Task: estimate the r²SCAN result for VMnRuAl (space group P4mm).
Answer: N(E_F) 0.77 per eV per atom

Task: estimate the r²SCAN result for Ti3W2MoB4 (space group Amm2).
Answer: average partial charge on titanium by Bader partitioning 1.27 e, average partial charge on tungsten by Bader partitioning 0.27 e, average partial charge on molybdenum by Bader partitioning 0.42 e and average partial charge on boron by Bader partitioning -1.19 e

Task: estimate the r²SCAN+U result for mariinskite (beryllium chromite).
Answer: elastic stiffness constant C44 138 GPa, elastic stiffness constant C55 140 GPa and elastic stiffness constant C66 124 GPa

Task: estimate the r²SCAN result for Ca2MgAg4Al3 (space group P-4m2).
Answer: average partial charge on calcium by Bader partitioning 1.42 e, average partial charge on magnesium by Bader partitioning 1.45 e, average partial charge on silver by Bader partitioning -1.69 e and average partial charge on aluminum by Bader partitioning 0.82 e

Task: estimate the r²SCAN result for K2IrTe3O12 (space group C2/m).
Answer: calculated energy band gap 0.47 eV

Task: estimate the r²SCAN result for trigonal PtAu2Zn7 (space group P3m1, no. 156).
Answer: Pt 5d PDOS at E_F (states/eV/Pt atom) 0.16, Au 5d PDOS at E_F (states/eV/Au atom) 0.050 and Zn 3d PDOS at E_F (states/eV/Zn atom) 0.006

Task: estimate the r²SCAN result for orthorhombic Ti2Ir (space group Cmcm, no. 63).
Answer: N(E_F) 0.60 per eV per atom

Task: estimate the r²SCAN+rVV10 result for triclinic C12H14N2O5 (space group P-1, no. 2).
Answer: average partial charge on carbon by Bader partitioning 0.49 e, average partial charge on hydrogen by Bader partitioning 0.22 e, average partial charge on oxygen by Bader partitioning -1.26 e and average partial charge on nitrogen by Bader partitioning -1.34 e

Q: What does r²SCAN+rVV10 give for C11H11BrO2S (space group Cc)?
A: The avg. Bader vol. (C) is 10.1 Å³, the avg. Bader vol. (H) is 6.4 Å³, the avg. Bader vol. (O) is 16.5 Å³, the avg. Bader vol. (S) is 16.0 Å³ and the avg. Bader vol. (Br) is 35.7 Å³.

Q: What does r²SCAN+rVV10 give for Cs4Ce3YSe8 (space group R-3m)?
A: The principal component of the electric field gradient at the yttrium site is 1.53 ×10²¹ V/m² and the asymmetry parameter of the electric field gradient at Y is 0.00.

Task: estimate the r²SCAN result for monoclinic V8CN2 (space group C2/m, no. 12) (remark: metallic, and in good metals electrons carry most of the heat).
Answer: B/G 2.28, speed of longitudinal sound waves 8.05 km s⁻¹, v_t 4.24 km s⁻¹, average speed of sound 4.74 km s⁻¹, Debye temperature (Θ_D) 630 K and minimum lattice thermal conductivity 1.8 W/m-K

Task: estimate the r²SCAN result for W2FeB2 (space group Immm).
Answer: avg. Bader vol. (W) 12.9 Å³, avg. Bader vol. (Fe) 9.6 Å³ and avg. Bader vol. (B) 8.1 Å³

Q: What does r²SCAN give for hexagonal Sc3PdPt2In3 (space group P-62m, no. 189)?
A: The elastic stiffness constant C11 is 188 GPa, the elastic stiffness constant C12 is 100 GPa, the elastic stiffness constant C13 is 97.3 GPa, the elastic stiffness constant C33 is 119 GPa and the elastic stiffness constant C44 is 55.8 GPa.

Q: What does r²SCAN give for Nb2Au (space group Fmmm)?
A: The ratio of absorption cross-section to particle volume for a small sphere suspended in water at wavelengths of 400 to 700 nm is 13 μm²/μm³ and the ratio of absorption cross-section to particle volume for a small sphere suspended in water at wavelengths of 700 to 1350 nm is 3.5 μm²/μm³.

Q: What does r²SCAN+rVV10 give for rhombohedral Ba2Ni2In (space group R-3m, no. 166)?
A: The Ba 5p orbital occupancy per atom is 6.0, the Ba 5p-band center vs. E_F (occupied states) is -14.26 eV, the Ni 3d orbital occupancy per atom is 9.0, the Ni 3d-band center vs. E_F (occupied states) is -1.58 eV, the In 5s orbital occupancy per atom is 1.5 and the In 5s-band center vs. E_F (occupied states) is -6.15 eV.

Q: What does r²SCAN give for Y4TiRh5 (space group P4/mmm)?
A: The average partial charge on yttrium by Bader partitioning is 1.60 e, the average partial charge on titanium by Bader partitioning is 1.49 e and the average partial charge on rhodium by Bader partitioning is -1.57 e.

Q: What does r²SCAN give for Zr4SiTe2 (space group I4/mcm)?
A: The avg. Bader vol. (Zr) is 17.0 Å³, the avg. Bader vol. (Si) is 19.4 Å³ and the avg. Bader vol. (Te) is 34.9 Å³.

Task: estimate the r²SCAN result for rhombohedral ZrTi3Sb4 (space group R3, no. 146).
Answer: DOS at E_F with SOC 0.51 per eV per atom

Q: What does r²SCAN give for monoclinic RbSrRuO3 (space group C2/m, no. 12)?
A: The Weiss temperature is -587 K.

Task: estimate the r²SCAN+rVV10 result for monoclinic CsTcBr6 (space group C2/m, no. 12).
Answer: Tc magnetic moment 1.93 μB

Task: estimate the r²SCAN+U result for tusionite (MnSn(BO3)2).
Answer: largest spin magnetic moment in an atom-centered sphere 4.33 μB

Q: What does r²SCAN+rVV10 give for LiTlSnBr6 (space group P-31c)?
A: The Br 4p orbital occupancy per atom is 5.4 and the occupied Br 4p band centre relative to the VBM is -1.84 eV.

Task: estimate the r²SCAN+rVV10 result for triclinic C16H13N3O6S (space group P-1, no. 2).
Answer: atomic volume 9.8 Å³ per atom

Task: estimate the r²SCAN result for orthorhombic YVB4 (space group Pbam, no. 55).
Answer: modulus of rigidity 204 GPa, Young's modulus 464 GPa, Poisson's ratio (μ) 0.14, density 5.07 g cm⁻³, hydrostatic bulk modulus 213 GPa and universal anisotropy index (5G_V/G_R + K_V/K_R − 6) 0.15

Q: What does r²SCAN give for TaFe4Al (space group F-43m)?
A: The calculated energy band gap is 0.00 eV.

Task: estimate the r²SCAN result for Y8C3Te2 (space group P-1).
Answer: formation energy from the elements -0.72 eV per atom

Task: estimate the r²SCAN result for Na3Sm2TmS6 (space group C2/m).
Answer: atomic volume 23.1 Å³ per atom

Task: estimate the r²SCAN shifted to the HSE06 gap result for BiMgF5 (space group P21/c).
Answer: photon energy hν at the 1 per micron onset of direct absorption 6.84 eV, calculated absorption onset relative to the band gap 0.41 eV, photon energy hν at the 10 per micron onset of direct absorption 7.01 eV, α_dir(589 nm) 0.00 per μm and limiting efficiency of a 0.5-micrometre-thick solar cell based on the direct absorption spectrum 0.0 %

Task: estimate the r²SCAN result for orthorhombic Eu(HF2)2 (space group Fddd, no. 70).
Answer: average partial charge on europium by Bader partitioning 1.73 e, average partial charge on hydrogen by Bader partitioning 0.74 e and average partial charge on fluorine by Bader partitioning -0.80 e

Task: estimate the r²SCAN result for hexagonal YZn5 (space group P6/mmm, no. 191).
Answer: d_NN(Zn–Zn) 2.44 Å and nearest-neighbour Y–Zn distance 3.13 Å

Q: What does r²SCAN+rVV10 give for Au(O2)F (space group C2221)?
A: The B/G is 2.97, the speed of longitudinal sound waves is 2.92 km s⁻¹, the v_t is 1.41 km s⁻¹, the average speed of sound is 1.59 km s⁻¹, the Debye temperature (Θ_D) is 198 K and the minimum lattice thermal conductivity is 0.57 W/m-K.

Q: What does r²SCAN+rVV10 give for trigonal InGaAl2Br8 (space group P-3m1, no. 164)?
A: The atomic volume is 38.7 Å³ per atom.